Calculated properties

With PET-OMat-S (machine-learned potential), we obtain for cubic indium nitride (at 3 gigapascals) a shear modulus (Hill average) of 54.56 GPa, a Young's modulus (Hill average) of 144.0 GPa and an enthalpy relative to the wurtzite structure of 5.28 meV/atom.